Ir1 Mo1 Pt1 V1 (Pmmm); DFT-r2SCAN; reflectance at 450 nm: 62 %; reflectance at 550 nm: 63 %; reflectance at 633 nm: 64 %; reflectance at 650 nm: 63 %
Ca1 Cu2 Mg1 (Pnma); DFT-r2SCAN; reflectance at 450 nm: 65 %; reflectance at 550 nm: 76 %; reflectance at 633 nm: 81 %; reflectance at 650 nm: 81 %
Au6 Cu5 Ge1 (Cmmm); DFT-r2SCAN; reflectance at 450 nm: 55 %; reflectance at 550 nm: 63 %; reflectance at 633 nm: 73 %; reflectance at 650 nm: 76 %
Nb1 Ni4 Ti5 (P4/mmm); DFT-r2SCAN; reflectance at 450 nm: 49 %; reflectance at 550 nm: 47 %; reflectance at 633 nm: 54 %; reflectance at 650 nm: 54 %
Hf1 Rh1 (Pnma); DFT-r2SCAN; reflectance at 450 nm: 49 %; reflectance at 550 nm: 47 %; reflectance at 633 nm: 49 %; reflectance at 650 nm: 50 %
simple cubic bismuth; r2SCAN+rVV10; reflectance at 450 nm: 98 %; reflectance at 550 nm: 98 %; reflectance at 633 nm: 98 %; reflectance at 650 nm: 98 %
Au6 Sc2 Zn1 (P4_2/mnm); DFT-r2SCAN; reflectance at 450 nm: 42 %; reflectance at 550 nm: 57 %; reflectance at 633 nm: 67 %; reflectance at 650 nm: 67 %
Ga2 Nb1 Zn1 (I-4m2); DFT-r2SCAN; reflectance at 450 nm: 47 %; reflectance at 550 nm: 43 %; reflectance at 633 nm: 44 %; reflectance at 650 nm: 44 %
N1 Rh1 Ti3 (Cmcm); DFT-r2SCAN; reflectance at 450 nm: 46 %; reflectance at 550 nm: 54 %; reflectance at 633 nm: 56 %; reflectance at 650 nm: 55 %
Au1 Ba1 Pt1 Sn2 (P4/nmm); DFT-r2SCAN; reflectance at 450 nm: 46 %; reflectance at 550 nm: 58 %; reflectance at 633 nm: 65 %; reflectance at 650 nm: 65 %
Au1 Ca1 Zn2 (Cmcm); DFT-r2SCAN; reflectance at 450 nm: 72 %; reflectance at 550 nm: 76 %; reflectance at 633 nm: 75 %; reflectance at 650 nm: 75 %
ordered Ta0.5Nb0.5Pd2 (Pmmm); DFT-r2SCAN; reflectance at 450 nm: 51 %; reflectance at 550 nm: 51 %; reflectance at 633 nm: 54 %; reflectance at 650 nm: 55 %
Co1 S4 Ti2 (Fd-3m); DFT-r2SCAN; reflectance at 450 nm: 31 %; reflectance at 550 nm: 28 %; reflectance at 633 nm: 29 %; reflectance at 650 nm: 29 %
Ca2Pt3AuSn4 (P-4m2); DFT-r2SCAN; reflectance at 450 nm: 49 %; reflectance at 550 nm: 63 %; reflectance at 633 nm: 64 %; reflectance at 650 nm: 64 %
Ni1 Ru1 Si2 (P2_1); DFT-r2SCAN; reflectance at 450 nm: 45 %; reflectance at 550 nm: 47 %; reflectance at 633 nm: 44 %; reflectance at 650 nm: 44 %
Pt3 Rh1 Te8 (C2/m); r2SCAN+rVV10; reflectance at 450 nm: 62 %; reflectance at 550 nm: 61 %; reflectance at 633 nm: 59 %; reflectance at 650 nm: 59 %
Al1 Ti2 V2 (I4/mmm); DFT-r2SCAN; reflectance at 450 nm: 51 %; reflectance at 550 nm: 56 %; reflectance at 633 nm: 56 %; reflectance at 650 nm: 56 %
As1 La1 O1 (P2_1/m); DFT-r2SCAN; reflectance at 450 nm: 28 %; reflectance at 550 nm: 21 %; reflectance at 633 nm: 18 %; reflectance at 650 nm: 19 %
B1 Ir1 Ru2 Y1 (P4/mmm); DFT-r2SCAN; reflectance at 450 nm: 52 %; reflectance at 550 nm: 44 %; reflectance at 633 nm: 39 %; reflectance at 650 nm: 40 %
Ba2 Ir4 Mg1 Si4 (Cmcm); DFT-r2SCAN; reflectance at 450 nm: 41 %; reflectance at 550 nm: 43 %; reflectance at 633 nm: 45 %; reflectance at 650 nm: 46 %
Ga1 Te5 Y6 (C2/m); r2SCAN+rVV10; reflectance at 450 nm: 24 %; reflectance at 550 nm: 31 %; reflectance at 633 nm: 30 %; reflectance at 650 nm: 30 %
Al5 Ca2 Cu3 (Ibam); DFT-r2SCAN; reflectance at 450 nm: 47 %; reflectance at 550 nm: 57 %; reflectance at 633 nm: 68 %; reflectance at 650 nm: 68 %
In1 Ni2 Sn1 (Pmm2); DFT-r2SCAN; reflectance at 450 nm: 39 %; reflectance at 550 nm: 45 %; reflectance at 633 nm: 61 %; reflectance at 650 nm: 63 %
Al6 Ge1 Hf2 (C2/m); DFT-r2SCAN; reflectance at 450 nm: 64 %; reflectance at 550 nm: 62 %; reflectance at 633 nm: 63 %; reflectance at 650 nm: 63 %
B1 La2 Pd8 (Amm2); DFT-r2SCAN; reflectance at 450 nm: 52 %; reflectance at 550 nm: 57 %; reflectance at 633 nm: 57 %; reflectance at 650 nm: 58 %
Co3 N1 Sn1 (Fd-3m); DFT-r2SCAN; reflectance at 450 nm: 50 %; reflectance at 550 nm: 51 %; reflectance at 633 nm: 52 %; reflectance at 650 nm: 52 %
SrPtBi3 (Pmn21); r2SCAN+rVV10; reflectance at 450 nm: 52 %; reflectance at 550 nm: 51 %; reflectance at 633 nm: 50 %; reflectance at 650 nm: 51 %
NbVW6 (Cmmm); DFT-r2SCAN; reflectance at 450 nm: 53 %; reflectance at 550 nm: 55 %; reflectance at 633 nm: 59 %; reflectance at 650 nm: 60 %
Y4N3F (Cmmm); DFT-r2SCAN; reflectance at 450 nm: 11 %; reflectance at 550 nm: 35 %; reflectance at 633 nm: 59 %; reflectance at 650 nm: 62 %
HfPd9Ga2 (P4/mmm); DFT-r2SCAN; reflectance at 450 nm: 65 %; reflectance at 550 nm: 61 %; reflectance at 633 nm: 58 %; reflectance at 650 nm: 57 %
Ir5 Nb1 W4 (P4/mmm); DFT-r2SCAN; reflectance at 450 nm: 58 %; reflectance at 550 nm: 57 %; reflectance at 633 nm: 57 %; reflectance at 650 nm: 56 %
Al12 Ca2 Cu7 (P-3); DFT-r2SCAN; reflectance at 450 nm: 65 %; reflectance at 550 nm: 67 %; reflectance at 633 nm: 65 %; reflectance at 650 nm: 64 %